Relaxed structures from a DFT study of IrF6 adsorbed on Ir(111) precovered with 9.7 F per nm²

They can include metastable forms and reference structures, such as a clean host or a free molecule. Learned potentials proposed many of the starting structures, and made any amorphous part.

A slab (F16Ir97, net moment 1.6 μB), relaxed in rev-vdW-DF2 with the first 64 atoms held:
113
Lattice="10.9144 0 0 -5.4572 9.4522 0 0 0 27.5" pbc="T T F"
Ir 1.364 0.788 6
Ir 4.093 0.788 6
Ir 6.822 0.788 6
Ir 9.55 0.788 6
Ir 0 3.151 6
Ir 2.729 3.151 6
Ir 5.457 3.151 6
Ir 8.186 3.151 6
Ir -1.364 5.514 6
Ir 1.364 5.514 6
Ir 4.093 5.514 6
Ir 6.822 5.514 6
Ir -2.729 7.877 6
Ir 0 7.877 6
Ir 2.729 7.877 6
Ir 5.457 7.877 6
Ir 0 0 8.228
Ir 2.729 0 8.228
Ir 5.457 0 8.228
Ir 8.186 0 8.228
Ir -1.364 2.363 8.228
Ir 1.364 2.363 8.228
Ir 4.093 2.363 8.228
Ir 6.822 2.363 8.228
Ir -2.729 4.726 8.228
Ir 0 4.726 8.228
Ir 2.729 4.726 8.228
Ir 5.457 4.726 8.228
Ir -4.093 7.089 8.228
Ir -1.364 7.089 8.228
Ir 1.364 7.089 8.228
Ir 4.093 7.089 8.228
Ir 0 1.575 10.456
Ir 2.729 1.575 10.456
Ir 5.457 1.575 10.456
Ir 8.186 1.575 10.456
Ir -1.364 3.938 10.456
Ir 1.364 3.938 10.456
Ir 4.093 3.938 10.456
Ir 6.822 3.938 10.456
Ir -2.729 6.301 10.456
Ir 0 6.301 10.456
Ir 2.729 6.301 10.456
Ir 5.457 6.301 10.456
Ir -4.093 8.665 10.456
Ir -1.364 8.665 10.456
Ir 1.364 8.665 10.456
Ir 4.093 8.665 10.456
Ir 1.364 0.788 12.684
Ir 4.093 0.788 12.684
Ir 6.822 0.788 12.684
Ir 9.55 0.788 12.684
Ir 0 3.151 12.684
Ir 2.729 3.151 12.684
Ir 5.457 3.151 12.684
Ir 8.186 3.151 12.684
Ir -1.364 5.514 12.684
Ir 1.364 5.514 12.684
Ir 4.093 5.514 12.684
Ir 6.822 5.514 12.684
Ir -2.729 7.877 12.684
Ir 0 7.877 12.684
Ir 2.729 7.877 12.684
Ir 5.457 7.877 12.684
Ir -1.341 2.375 14.911
Ir 1.37 2.362 14.914
Ir 4.082 2.374 14.908
Ir 6.828 2.38 14.883
Ir -2.723 4.728 14.95
Ir 0 4.727 14.945
Ir 2.744 4.727 14.947
Ir 1.37 7.057 14.922
Ir -5.446 9.44 14.94
Ir -2.73 9.441 14.94
Ir -0.013 9.437 14.883
Ir 2.751 9.439 14.884
Ir 5.464 4.728 14.951
Ir -4.087 7.081 14.956
Ir -1.36 7.082 14.951
Ir 4.101 7.081 14.951
Ir 5.496 1.547 17.031
Ir 8.165 1.55 17.036
Ir 1.369 8.704 17.037
Ir -0.012 1.57 17.091
Ir 2.759 1.569 17.089
Ir -1.359 3.907 17.095
Ir 1.378 3.923 17.097
Ir 4.113 3.904 17.094
Ir 6.834 3.888 17.101
Ir -2.717 6.293 17.101
Ir 0.021 6.308 17.099
Ir 2.724 6.312 17.099
Ir 5.46 6.294 17.102
Ir -4.087 8.669 17.093
Ir -1.322 8.684 17.097
Ir 4.064 8.687 17.092
F 6.836 3.806 19.009
F -1.363 3.877 19.003
F 4.121 3.877 19.002
F -2.711 6.291 18.992
F 0.038 6.318 19
F 2.717 6.316 19
F 5.461 6.292 18.993
F -4.084 8.672 18.994
F -1.259 8.734 19.011
F 4.003 8.739 19.007
F -0.005 1.563 19.187
F 2.759 1.563 19.187
F 1.38 3.929 19.182
Ir 1.377 2.348 20.398
F 1.376 0.81 21.447
F 0.043 3.115 21.447
F 2.713 3.114 21.447
